Calculated properties

When LaMgNiCd (space group Cmc21) is calculated with r2SCAN, the magnitude of C_Q(Mg) is 2.84 MHz, the highest-frequency Mg NQR line is 0.840 MHz, the V_zz at the Ni nucleus is 8.72 ×10²¹ V/m², the asymmetry parameter of the electric field gradient at Ni is 0.13, the magnitude of C_Q(Ni) is 34.2 MHz and the highest-frequency Ni NQR line is 17.1 MHz. We ran r2SCAN on LaEuZr2O7 (space group Imma) and found that its ⟨q_Bader⟩(La) is 2.17 e, its ⟨q_Bader⟩(Eu) is 2.10 e, its ⟨q_Bader⟩(Zr) is 2.68 e and its ⟨q_Bader⟩(O) is -1.38 e. When SrCa2I6 (space group C2/m) is calculated with r²SCAN+rVV10 shifted to the HSE06 gap, the direct absorption onset at α = 1 μm⁻¹ is 5.26 eV, the calculated optical absorption onset relative to E_g is 0.75 eV, the direct absorption onset at α = 10 μm⁻¹ is 5.44 eV, the optical absorption coefficient for vertical transitions at a wavelength of 589 nm is 0.00 per μm and the theoretical maximum power conversion efficiency of a 0.5 μm thick solar cell from direct absorption is 0.0 %. When Na4Co3PaO8 (space group C2/m) is calculated with HSE06, the calculated bandgap is 2.3 eV. We ran r2SCAN on NbIrZn2 (space group Pmmn) and found that its V_zz at the Nb nucleus is 7.80 ×10²¹ V/m², its asymmetry parameter of the electric field gradient at Nb is 0.71, its magnitude of C_Q(Nb) is 60.4 MHz, its highest-frequency Nb NQR line is 9.63 MHz, its V_zz at the Zn nucleus is 6.23 ×10²¹ V/m² and its asymmetry parameter of the electric field gradient at Zn is 0.63. When Fr2FeSe2 (space group Ibam) is calculated with r²SCAN+rVV10, the spin splitting between the valence band edges is 0.42 eV and the E_CBM(opposite spin) − E_CBM is 0.15 eV. When Fe6Ge2Si (space group P-62m) is calculated with r2SCAN, the net magnetic moment μ is 1.5 μB/atom. When Na6Po2O (space group P-3m1) is calculated with r2SCAN, the ⟨q_Bader⟩(Na) is 0.82 e, the ⟨q_Bader⟩(Po) is -1.64 e and the ⟨q_Bader⟩(O) is -1.65 e. We ran r2SCAN on CuAg9 (space group Pmmm) and found that its mean atoms-in-molecules (AIM) basin volume for Cu is 13.6 Å^3 and its mean atoms-in-molecules (AIM) basin volume for Ag is 17.1 Å^3. We ran r²SCAN+rVV10 on Y5SnTe4 (space group I4/m) and found that its V_zz at the Sn nucleus is 4.38 ×10²¹ V/m², its asymmetry parameter of the electric field gradient at Sn is 0.00, its V_zz at the Te nucleus is 2.15 ×10²¹ V/m² and its asymmetry parameter of the electric field gradient at Te is 0.11. When V3Se2S2 (space group C2/m) is calculated with r2SCAN, the bare plasma frequency ω_pl is 0.38 eV, the root-mean-square Fermi velocity is 1.60 ×10⁵ m/s, the resistivity–mean free path product (ρλ) is 633 ×10⁻¹⁶ Ω m², the ħω_p,min is 0.20 eV, the highest plasma frequency ω_p in any direction is 0.56 eV and the resistivity × MFP along the best axis is 308 ×10⁻¹⁶ Ω m². When KCoBr2F (space group P21/m) is calculated with r²SCAN+U+rVV10, the E_above_hull is 49 meV atom⁻¹ and the volumetric mass density is 3.95 g/cm³. We ran r²SCAN+U on K2VBr2F4 (space group Fmmm) and found that its spin splitting between the valence band edges is 0.72 eV and its E_CBM(opposite spin) − E_CBM is 0.70 eV. When Co2RhIr2 (space group P-3m1) is calculated with r2SCAN, the volume-normalized absorption cross section of a small nanosphere in water (400–700 nm) is 8.3 μm²/μm³ and the volume-normalized absorption cross section of a small nanosphere in water (700–1350 nm) is 1.9 μm²/μm³. We ran r2SCAN on CsRbBi2O4 (space group C2) and found that its splitting of the top two valence bands is 0.59 eV. When MnPdPt4As (space group P4/mmm) is calculated with r2SCAN, the net magnetic moment μ is 0.7 μB/atom.